Computed values

Task: estimate the one-shot HSE06 on r2SCAN+rVV10 orbitals and geometries result for a Pca2_1 HfO2 (100) slab in vacuum (6 cation layers) (polar axis c, 1×2 cell, bare, doped with 1 N for O and 1 F for O per 51 Å² cell, dopants in the middle layers) (remark: not checked against measurements; the doped film is only metastable).
Answer: N solution energy with HF and NH3 as sources and H2O as sink 1.939 eV per N

Q: What does r2SCAN+rVV10 give for a substrate-free ZrO2 film 6 cation layers thick, cut parallel to the (001) plane of the monoclinic P21/c crystal (2×1 surface cell, unpassivated, 2 N substituting O plus 1 O vacancy per 54 Å² cell, dopants in the outermost cation layer) (remark: not checked against measurements)?
A: The solution energy with NH3 consumed and H2O released is 2.673 eV per N and the ΔE_vac(doped) − ΔE_vac(undoped) with ΔE_vac taken as dopant-side face minus far face is -0.71 eV.

Q: What does PBEsol on r2SCAN+rVV10 geometries give for an unsupported (0001) nanosheet of 7 cation layers taken from the wurtzite polymorph of ZnO (P6_3mc) (2×2 cell, with 2 × (OH⁻ added on the positive face and H⁺ added on the negative face), doped with 2 N for O and 1 O vacancy per 36 Å² cell, dopants in the outermost cation layer at the polarization's positive face) (remark: not checked against measurements)?
A: The solution energy with NH3 consumed and H2O released is 0.894 eV per N.

Task: estimate the LDA on r2SCAN+rVV10 geometries result for a free-standing (100) film of 6 cation layers cut from β (C2/m) Ga2O3 (indexed on a 12.2 × 3.0 × 5.8 Å cell, 2×1 cell, bare, doped with 2 N for O and 1 O vacancy per 35 Å² cell, dopants in the middle layers) (remark: not checked against measurements).
Answer: solution energy with NH3 consumed and H2O released 2.253 eV per N and absolute change on doping in the vacuum-level difference between the two faces 1.20 eV